First-principles data

Compound	Space group	System	Functional	Remark	E_f [eV]
Ag2 Li1 Nb1 Se4	#111	V_Nb⁰, 32-atom cell, from the pure elements	MACE-MPA-0 (machine-learned potential)	-	5.29
ordered Mg0.5Cd0.25Zn0.25Te	#25	Zn_Te⁰ (next to 2 Cd and 2 Mg), 32-atom cell, from the pure elements	SG4	-	3.31
Cs3 F7 Ge1	#127	Cs_i⁰, 44-atom cell, from the pure elements	r2SCAN+D3(BJ)	doubtful: it includes the strain energy of another functional's geometry	2.16
CaRhSiN	P4/nmm	neutral N-on-Si antisite, 32-atom cell, from the pure elements	optB86b-vdW	doubtful: it includes the strain energy of another functional's geometry	3.11
Rh1 Si2	#64	V_Rh⁰, 48-atom cell, Si-rich	PBEsol	doubtful	1.17
La2PdNi3As4	P-4m2	neutral Pd-on-Ni antisite (4-fold site), 30-atom cell, from the pure elements	HSE06	doubtful: it includes the strain energy of another functional's geometry	-0.79
ordered Sn0.5Si3.5C	#8	V_Si⁰ (site 7 of 7), 30-atom cell, from the pure elements	PBEsol	-	1.87
ordered Mg0.5Cd0.5Se0.5Te0.5	#9	V_Cd⁰, 32-atom cell, from the pure elements	HSE06	-	3.14
Hf2 Pd3 Pt3	#194	Pt_Pd⁰, 32-atom cell, from the pure elements	PET-MAD-S 1.6 (machine-learned potential)	-	-0.33
Ge6 Sn1	#2	V_Ge⁰ (site 4 of 6), 28-atom cell, Ge-rich	PBEsol	doubtful: a label or description may not fit the structure that was computed	1.44
Ba5Ge2Bi	I4/mcm	neutral Ge vacancy, 32-atom cell, from the pure elements	PET-OMat-S (machine-learned potential)	-	1.84
Ag1 Cu5 P1	#123	V_Ag⁰, 28-atom cell, from the pure elements	GAM	doubtful: it includes the strain energy of another functional's geometry	1.24
N6 Zn1	#5	V_N⁰ (site 6 of 8), 42-atom cell, Zn-rich	HSE06	-	0.32
Ta2W3Mo2	C2/m	neutral Ta-on-W antisite (14-fold site), 28-atom cell, from the pure elements	r2SCAN	-	-0.17
ordered PbSe0.375Te0.625	#115	V_Te⁰ (site 4 of 4), 32-atom cell, from the pure elements	PBEsol	-	1.89
Rh1 V15	#221	Rh_V⁰ (site 2 of 4), 32-atom cell, Rh-rich	r2SCAN	-	-1.89